Simulation summary

| compound | space group | system | method | remark | result |
|---|---|---|---|---|---|
| ScPdZn | Cmcm | neutral Pd vacancy, Pd-rich | DFT-r2SCAN | - | unrelaxed formation energy 2.49 eV; change of net moment 0.0 μB |
| monoclinic Zr4Ta2C5 | C2/m, #12 | neutral C vacancy defect, Wyckoff position 4h (0, 0.16, 0.5), in the C-rich limit | DFT-r2SCAN | - | unrelaxed formation energy 2.39 eV; change of net moment 0.0 μB |
| tetragonal SrNi2As2 | I4/mmm, #139 | neutral Ni vacancy defect, under nickel-rich conditions | DFT-r2SCAN | - | unrelaxed formation energy 0.69 eV; change of net moment 0.0 μB |
| KBa4Sb3O | I4/mcm | neutral Ba vacancy, Ba-rich | r²SCAN+rVV10 | - | unrelaxed formation energy 5.34 eV; change of net moment 1.9 μB |
| α-plumbous oxide | P4/nmm, #129 | neutral O vacancy defect, under oxygen-rich conditions | r²SCAN+rVV10 | - | unrelaxed formation energy 3.87 eV; change of net moment 0.0 μB |
| orthorhombic InAlN2 | Pna21, #33 | neutral N vacancy defect, Wyckoff 4a, (x, y, z) = (0.06, 0.6, 0.35), N-rich chemical potentials | DFT-r2SCAN | - | unrelaxed formation energy 3.44 eV |
| half-Heusler yttrium platinum antimonide | - | neutral Sb vacancy defect, under antimony-rich conditions | DFT-r2SCAN | ends as Pt on Sb's site beside a vacancy of Pt | unrelaxed formation energy 4.67 eV; change of net moment 1 μB |
| tetragonal copper monoxide (CuO) | P42/mmc, #131 | neutral O vacancy defect, under oxygen-rich conditions | DFT-r2SCAN | - | unrelaxed formation energy 3.06 eV; change of net moment 2 μB |
| orthorhombic Tm5Si2Sb2 | Cmce, #64 | neutral Tm vacancy defect, Wyckoff 4a, (x, y, z) = (0, 0, 0), Tm-rich chemical potentials | DFT-r2SCAN | - | unrelaxed formation energy 2.31 eV |
| beta-tantalum oxide nitride | - | neutral O vacancy defect, under oxygen-rich conditions | DFT-r2SCAN | - | unrelaxed formation energy 6.01 eV; change of net moment 0.0 μB |
| TiV2Ru | Immm | neutral Ti vacancy, Ti-rich | DFT-r2SCAN | - | unrelaxed formation energy 4.09 eV; change of net moment 0.0 μB |
| body-centered tetragonal niobium(IV) oxide | I41/a, #88 | neutral O vacancy defect, 16f site at (0.13, 0.01, 0.26), O-rich conditions | DFT-r2SCAN | - | unrelaxed formation energy 6.44 eV; change of net moment 0.0 μB |